- pentahydrite (MgSO$_4$·5H$_2$O): r²SCAN+D3 volume 8.4 Å³/atom